DFT results

the surface reaction AlH3Cl_ads → AlH3_ads + Cl_ads on RhAl(110), Al/Rh termination was studied in optB88-vdW//rev-vdW-DF2 (remark: the same calculation in rev-vdW-DF2 missed its lab check), where its activation barrier from the adsorbed reactant equals 0.60 eV.
gaseous SiI(NMe2)3 (name: tris(dimethylamino)iodosilane) was studied in ωB97M-V//ωB97X-D3(BJ), where its N 2p share of the orbital emptied by vertical ionization equals 62 %, its I 5p share of the orbital emptied by vertical ionization equals 18 %, its H 1s share of the orbital emptied by vertical ionization equals 14 % and its root-mean-square radius of the orbital emptied by vertical ionization equals 2.1 Å.
Within r2SCAN-D4//ωB97X-D3(BJ), the gas-phase dissociation BMe(NH3) → BMe + NH3 (remark: not checked against measurements) is found to have a bond dissociation energy at 0 K of 0.49 eV.
a single Ti adatom on a 1-ML pseudomorphic Ti film on Ta(110) was studied in PBEsol (remark: functionals disagree on its spin; the added element's arrangement is assumed), where its distance to the nearest Ti atom (at the easiest hop's saddle) equals 2.47 Å, its height above the clean surface's outermost atom (at the easiest hop's saddle) equals 1.96 Å, its Bader charge (at the easiest hop's saddle) equals -0.13 e and its magnitude of its Hirshfeld spin moment (at the easiest hop's saddle) equals 1.16 μB.
the Σ27 (552)[1-10] symmetric tilt grain boundary in fcc Ir was studied in r²SCAN (remark: this method missed its lab check), where its grain boundary energy equals 1.492 J/m² and its excess volume per area equals 0.33 Å.
Within r2SCAN+rVV10, the reaction [C4H7O]* + HfCp2Me2 → Me* + [C4H7O]Hf(C5H5)2Me* (HfCp2Me2 = bis(cyclopentadienyl)dimethylhafnium) at a full inhibitor layer of butanal (bound by butanal → C4H7O* + ½ H2; 4.0 per nm²), less one molecule per cell, on bare W(110) (1.48 nm² cell) (remark: not checked against measurements) is found to have a transition-state energy (relative to the separated reactants) of 0.23 eV, an activation barrier (from the adsorbed state) of 1.17 eV and a reaction energy (from the separated reactants to the adsorbed products) of -1.30 eV.
The reaction [C5H9O2]* + Hf(NMe2)4 → NMe2* + [C5H9O2]Hf(NMe2)3 (Hf(NMe2)4 = tetrakis(dimethylamido)hafnium) at a full inhibitor layer of pivalic acid (bound by tBuCOOH + OH* → C5H9O2* + H2O; 2.8 per nm²), less one molecule per cell, on amorphous SiO2 with 4.1×10¹⁴ OH/cm² (1.45 nm² cell, gas at 10 Pa) was studied in transition-state theory on ωB97M-V//r2SCAN+rVV10 (remark: not checked against measurements; an unconfirmed saddle; one patch of a glass that a learned potential made; the separated products may be too high; the slab has a lower form; with estimated vibrations), where its log10 of the net rate per site in s⁻¹, ignoring competing reactions (150 °C) equals -6.3, its log10 of the net rate per site in s⁻¹, ignoring competing reactions (250 °C) equals -6.1 and its log10 of the net rate per site in s⁻¹, ignoring competing reactions (350 °C) equals -6.0.
Substitutional Cl (Cl_C) in cubic C (Fd-3m) was studied in DD-RSH-CAM, where its emission width at 300 K (electron capture at charge +1) equals 0.56 eV.